Crystal  Symmetry  Case  Functional  Remark  ¹¹B Fermi contact term A_iso [MHz]  Axial part b of the boron-11 hyperfine tensor (where A∥ = a + 2b) [MHz]  C_Q(¹¹B) [MHz]  Integrated spin magnetization in the atom's Voronoi volume [electrons]
h-BN  P63/mmc  antisite B on the N sublattice, at the measured lattice, charge +1, spin 1/2, about C1 symmetry, nucleus: B with 2 N at 1.41 to 1.44 Å and 1 B at 1.83 Å, 1.83 Å from the atom with the most spin  DD-PBE0 on HSE06 geometries  the state is in doubt  125  17.2  3.63  0.198